Simulation summary

When a Ga atom (bonded to 5 O at 1.89 to 2.05 Å) in amorphous ternary oxide containing indium and gallium in a mole ratio of 1 to 5 (non-defective cell, melt-quench realization 8) is calculated with HSE06 on r2SCAN geometries (remark: such values missed their lab check; a learned potential made the glass), the quadrupole interaction constant C_Q of the ⁷¹Ga nucleus is 16.5 MHz.
When the band of the O-H stretch of OH bonded to Hf and two Zr (one mode per cell) at the reacting site after the step O-H* + HfCl4 → O-HfCl3* + HCl on hydroxylated monoclinic ZrO2(001), with 7.5 bridging OH per nm² (1.1 nm² cell) is calculated with rev-vdW-DF2 (remark: such values missed their lab check in r2SCAN+rVV10; the product may have lower forms), the wave number (harmonic) is 3620 1/cm.
When the reaction Si-O + NH3 → Si-NH2 + H-O of one molecule with one Si-O bond in non-crystalline CaMgSi2O6 (attack at Si with 4 O nearest neighbors, breaking a typical 1.68 Å bond to O, which has 2 Si and 1 Mg neighbors and bond angles of 96° and 126° with that bond) is calculated with rev-vdW-DF2 on r2SCAN+rVV10 geometries (remark: barely checked against measurements; a learned potential made the glass; other bonds change too; probably about 0.2 eV too low, to judge by coupled cluster on molecules; the search is unsure in glasses with a metal; includes a lasting rearrangement of the glass), the ΔE‡ (relative to the separated gas molecule and glass) is 2.09 eV.
We ran r2SCAN+rVV10 on a surface Ta atom (bonded to 10 Ta, and to N of the adsorbate; level with the adsorbate-free surface's top heavy atom; one of 2 alike) beside adsorbed atomic N on clean (110) surface of tantalum (adsorbed at a surface density of 0.81 × 10¹⁴ per cm²) and found that its shortest Ta–Ta bond length is 2.77 Å, its length of the longest tantalum–tantalum bond is 3.35 Å and its d(Ta–N_ads) is 2.22 Å.
We ran r²SCAN on a Zn atom (neighbours O at 1.96, 1.98 and 1.99 Å; H at 1.64 Å; nearest metal Zn at 2.97 Å; 1.64 Å from the defect) at interstitial H (charge -1; as H on metal; nearest metals Zn at 1.6 Å, Zn at 1.7 Å, Ga at 3.0 Å, Ga at 3.1 Å and Zn at 3.6 Å) in amorphous 1:1:4 indium-gallium-zinc oxide (remark: not checked against measurements; a learned potential made the glass; usually not the lowest form at this charge; without the cell's charged background, about 0.2 eV higher per unit of positive charge; with the core hole its sign may differ) and found that its initial-state Zn 1s core-level binding energy shift relative to the Zn average in the defect-free film is 0.22 eV and its Zn 1s BE shift (initial state only, same atom, defective minus pristine) is 0.25 eV.
We ran HSE06-D3(BJ)//r2SCAN+rVV10 on the reaction CdI2* → Cd vacancy + CdI2(g) at a top Cd atom (originally bonded to 7 F) on CdF2(111) (1.50 nm² cell) (remark: not checked against measurements; a state may be metastable) and found that its ΔE_des of the etch product is 4.28 eV.
We ran HSE06 on r2SCAN geometries on an O atom (bonded to 1 In, 1 Ga and 1 Zn; 3.97 Å from the defect) at an O vacancy holding one H (charge +1; as H on metal; the missing O was bonded to 2 In and 1 Ga; nearest metals Ga at 1.9 Å, In at 2.3 Å, In at 2.3 Å, Zn at 3.0 Å and In at 3.7 Å) in amorphous 1:2:1 indium-gallium-zinc oxide (remark: such values missed their lab check; a learned potential made the glass) and found that its ¹⁷O NMR quadrupolar coupling parameter C_Q is 4.51 MHz.
We ran HSE06 on Ge_C-Va_C in C (Fd-3m) (charge -1, spin 1/2, about C2h symmetry, nucleus: C with 4 C at 1.53 to 1.56 Å, 1.53 Å from the atom with the most spin, mean of 4 alike) and found that its isotropic ¹³C hyperfine coupling constant is -6.89 MHz, its dipolar ¹³C hyperfine coupling constant T (A∥ = a_iso + 2T) is 0.52 MHz, its integrated spin magnetization in the atom's Voronoi volume is -0.001 electrons, its s-projected spin magnetization within the atom's PAW sphere is -0.001 electrons and its Np↑ − Np↓ in the atom's PAW sphere is -0.003 electrons.
When a free-standing (001) film of 6 cation layers cut from tetragonal (P42/nmc) HfO2 (indexed on a 3.6 × 3.6 × 5.2 Å cell, at -3% biaxial strain, bare) is calculated with r2SCAN on r2SCAN+rVV10 geometries (remark: not checked against measurements; it may have no barrier to the lower form; only metastable), the E_surf (mean of both faces, relative to the equally strained crystal) is 1.38 J/m², the formation energy from unstrained monoclinic (P21/c) bulk is 628.5 meV per cation and the magnitude of the vacuum potential step across the slab is 0.00 eV.
We ran HSE06 on a Mg_B center in h-BN (P63/mmc) (charge 0, S = 1/2, close to C1 site symmetry, experimental lattice parameters) and found that its sum of B atomic spin populations is 0.02 electrons, its sum of Mg atomic spin populations is 0.00 electrons and its sum of N atomic spin populations is 0.97 electrons.
When a Tc_Ti center in antiferrodistortive SrTiO3 (charge -1, spin 1, about C2h symmetry, nucleus: Tc with 6 O at 1.98 to 2.02 Å, part of the defect and with the most spin) is calculated with HSE06 (remark: transition-metal guests' couplings missed their lab check; some of the distortion may be the host's own; the orbital term is left out, and may be large), the ⁹⁹Tc Fermi-contact hyperfine constant is -383 MHz and the technetium-99 anisotropic hyperfine coupling b (A∥ = a + 2b) is 43.7 MHz.
When decomposition of adsorbed CH3C(C)O to adsorbed CH3CO and adsorbed atomic carbon on the Pt(111) surface is calculated with optB88-vdW//rev-vdW-DF2 (remark: the same calculation in rev-vdW-DF2 missed its lab check), the activation energy from the adsorbed reactant is 1.07 eV.
We ran r2SCAN+rVV10 on layered hexagonal GaN alloyed with Sr and Zr (4.17% and 4.17% of the cation sublattice, respectively), flat layers imposed (fully relaxed, single Ga44Sr2Zr2N48 SQS) (remark: not checked against measurements) and found that its ΔE relative to wurtzite is 428.3 meV per formula unit.
When the reaction of Al(CH3CH(CH2)CH3)3Br* with TaBr4* to form Al(CH3CH(CH2)CH3)2Br* and Ta(CH3CH(CH2)CH3)Br4* on aluminum-terminated Al3Ta(110) is calculated with RPBE//rev-vdW-DF2 (remark: a much lower path may exist), the activation energy relative to the separately adsorbed reactants is 2.21 eV.
We ran optB88-vdW//rev-vdW-DF2 on the reaction CoH(PF3)4* → Co(PF3)4* + H* on Co/Si-terminated CoSi(100) precovered with 5.1 CH3 per nm² (1.56 nm² cell) (remark: the same calculation in rev-vdW-DF2 missed its lab check on clean surfaces' barriers; it may split as it lands; the barrier may be too high, as the path starts above the reactants' lowest state) and found that its activation energy from the adsorbed reactant is 0.35 eV.
We ran r²SCAN on a complex of one oxygen vacancy and 2 hydrogen atoms near the interface of amorphous SiO2 with the β-Ga2O3(-201) substrate (distance into β-Ga2O3 from interface 1: 1.0 Å) (remark: one site in one model; the passivant doesn't stay bonded at the defect; its depth differs with its charge; not checked against measurements) and found that its binding energy of 2 H relative to free atoms (positive = bound), in charge state +2 before and after is 7.14 eV and its binding energy (positive if bound) relative to 2 free H atoms (Fermi level at mid-gap of β-Ga2O3) is 7.14 eV.
When a bilayer of GaSe-type Ga2SSe (S-Ga-Ga-Se from the bottom) on SnS2 sliding from AbC AccA to AbC BaaB stacking (sites lettered from the bottom, anions in capitals, strained to a common lattice) is calculated with optB86b-vdW (remark: not checked against measurements; sensitive to the choice of valence shells), the interlayer binding energy (in AbC AccA stacking) is 19.22 meV/Å², the sliding barrier per unit cell out of AbC AccA stacking is 16.39 meV per unit cell, the area-normalised sliding barrier out of AbC AccA stacking is 1.400 meV Å⁻², the sliding energy barrier per cell from AbC BaaB stacking is 14.80 meV per unit cell and the ideal interlayer shear strength for sliding from AbC AccA stacking is 318 MPa.
We ran LDA on r2SCAN+rVV10 geometries on a shorted capacitor of polar (Pca21) HfO2 (111) between Ru(0001) electrodes (6 cation planes thick, hcp Ru strained to fit the film, abrupt single-domain model, polarization counted from cubic fluorite, with 1/2 O removed and 1/2 N added for each outermost cation at its top interface) (remark: not checked against measurements; such voltages were far off in lab checks, mostly with the wrong sign) and found that its Vbi at D = 0 (top electron barrier minus bottom) is -0.17 V.
We ran HSE06 on Mn on Ga's site next to a vacancy of Ga in wurtzite GaN (P63mc) (charge +2, spin 5/2, about Cs symmetry, nucleus: Ga with 4 N at 1.93 to 1.95 Å, 6.11 Å from the atom with the most spin, mean of 2 alike) (remark: a state with opposed spins is lower; the ground state is unsure; the isotropic part lacks core polarization) and found that its Fermi contact term for ⁶⁹Ga is -20.3 MHz and its Ga-69 dipolar hyperfine constant A_dip (A∥ = A_iso + 2A_dip) is -0.21 MHz.
When a Na_In center in ZnInGaO4 (R3m) (ordered model, charge q = 0, n_def = 1×10²⁰ cm⁻³) is calculated with HSE06 (partly with r2SCAN force constants) + T-matrix and Boltzmann transport (remark: the same calculation in r2SCAN missed its lab check; the real, disordered material conducts heat much less well), the average phonon-defect scattering rate at 0.5 THz due to the mass difference only is 0.0094 ns⁻¹, the average phonon-defect scattering rate at 1 THz due to the mass difference only is 0.14 ns⁻¹, the average phonon-defect scattering rate at 1.5 THz due to the mass difference only is 0.70 ns⁻¹, the average phonon-defect scattering rate at 2 THz due to the mass difference only is 1.5 ns⁻¹, the average phonon-defect scattering rate at 3 THz due to the mass difference only is 12 ns⁻¹ and the average phonon-defect scattering rate at 4 THz due to the mass difference only is 26 ns⁻¹.
When an Ag_Ge center in rutile GeO2 (total spin moment of 1 μB in the 0 charge state and 2 μB in the -1 charge state) is calculated with HSE06 (remark: such barriers missed their lab check, and real ones can be far lower), the classical thermal barrier for electron capture from the 1D configuration-coordinate model, starting charge state 0 is 0.40 eV, the Marcus electron-capture barrier, q = 0 is 0.52 eV and the ΔEb for h⁺ capture (Marcus), initial charge state -1 is 0.08 eV.
We ran rev-vdW-DF2 on the reaction CH3C(CH2)NCHCHN* → CH2C(CH2)NCHCHN* + H* on Al-terminated NiAl(100) (remark: this method missed its lab check) and found that its activation energy from the adsorbed reactant is 1.08 eV.
We ran r²SCAN on interstitial Ti at the perfect screw dislocation in Si (Fd-3m) (Burgers vector 1/2⟨110⟩, line along ⟨110⟩, core structure: glide set, reconstructed with a double period, one defect per 15.4 Å of line) (remark: this method missed its lab check) and found that its segregation energy to the dislocation for charge state +1, sign chosen so that positive means attraction is 0.49 eV and its segregation energy to the dislocation for charge state 0, sign chosen so that positive means attraction is 0.87 eV.
When ZnTe (F-43m) with a substitutional phosphorus concentration of 1.1×10²¹ cm⁻³ (6.25% of the tellurium sublattice) (without spin-orbit coupling, r2SCAN+rVV10 cell size and shape kept as before doping, periodically spaced neutral dopants) is calculated with LAK on r2SCAN geometries (remark: not checked against measurements), the band velocity renormalization v/v_undoped at the Fermi surface (corrected for Brillouin-zone folding) is 0.97, the spectral weight retained by the unfolded band at EF is 95 %, the projection of the band onto P atoms at the Fermi surface is 6.1 % and the wavefunction weight of the undoped band on the replaced atom at kF is 5.1 %.
We ran HSE06 (relaxed in HSE06) on interstitial H in amorphous SnO2 (mean over samples) (remark: a learned potential made the glass; not checked against measurements; the RPA puts such levels lower in energy; some of its traps are shallow in r2SCAN, and may ionise in a larger cell) and found that its defect level +1/-1 below EC (positive = below the CBM), with each charge state at its minimum-energy site is -0.60 eV.
When In diffusing interstitially in CoSi2 (Fm-3m) is calculated with PBEsol on r2SCAN geometries (remark: not checked against measurements), the activation energy for migration in three dimensions is 2.53 eV, the formation energy of the highest transition state for In migration, referenced to bulk In is 5.71 eV, the energy of the true interstitial relative to the lowest-energy configuration, in which it occupies a host site is 1.43 eV and the interstitial migration energy Em along a path that never takes a substitutional site is 2.71 eV.
We ran PBEsol on Ti substituting for Si at the coincidence interface of tetragonal MoSi2(110) with Ti-terminated TiN(111) (one solute per 0.71 nm² of interface, lattice-matched at 4:9 surface cells with a 0.1° twist, mismatch strain of 0.9% and 0.6% taken up by TiN) (remark: not checked against measurements; an idealized interface, with no sites tried inside the TiN) and found that its impurity segregation energy at the most favourable site with respect to a substitutional lattice site in bulk MoSi2 (negative = exothermic) is -0.67 eV.
We ran HSE06-D3(BJ) on r2SCAN+rVV10 geometries on a parallel bilayer of MgBr2 on ZrSe2 in AbC CaB stacking (sites lettered from the bottom, anions in capitals, strained to a common lattice) (remark: not checked against measurements; sensitive to the layer spacing, which this method didn't relax) and found that its total energy referenced to the AbC AbC stacking order is 95.86 meV per unit cell.
When an O atom (bonded to 2 In and 2 Zn; 3.49 Å from the defect) at an O vacancy holding two H (charge +2; as one H on metal and a hydroxyl; the missing O was bonded to 2 In and 2 Zn; nearest metals Zn at 1.9 Å, In at 2.1 Å, Zn at 2.6 Å, In at 3.0 Å and In at 3.6 Å) in amorphous ternary oxide containing indium and zinc in a mole ratio of 1 to 1 is calculated with r²SCAN (remark: such values missed their lab check; a learned potential made the glass), the ¹⁷O NMR quadrupolar coupling parameter C_Q is 3.03 MHz and the asymmetry ηQ of the quadrupole coupling tensor is 0.23.
We ran PBEsol on CoFe (Pm-3m) (under (110)[1-11] shear, all other stress components relaxed) and found that its lowest phonon frequency at 14% shear strain (small-supercell wavevectors, translational modes excluded, negative if imaginary) is 1.58 THz.
We ran transition-state theory on PBEsol with r2SCAN+rVV10's prefactor on an isolated Zr adatom on Ag(111) (remark: the same calculation in r2SCAN+rVV10 missed its lab check on barriers; only a scale, as the barrier is under 3 kT) and found that its hopping rate per path in the easiest direction at 25 °C is 7.6e+11 s⁻¹, its hopping rate per path in the easiest direction at 100 °C is 8.5e+11 s⁻¹, its hopping rate per path in the easiest direction at 250 °C is 9.6e+11 s⁻¹ and its hopping rate per path in the easiest direction at 400 °C is 1e+12 s⁻¹.
We ran HSE06 on Y_Zr-H_i in ordered Hf0.5Zr0.5O2 (Pc) (total spin moment of 0 μB in the 0 charge state and 1 μB in the -1 charge state) (remark: one charge is never the lowest (negative U); such energies were too low in their lab check) and found that its E_opt (vertical), electron photoionization to the conduction band from charge -1 is 1.38 eV.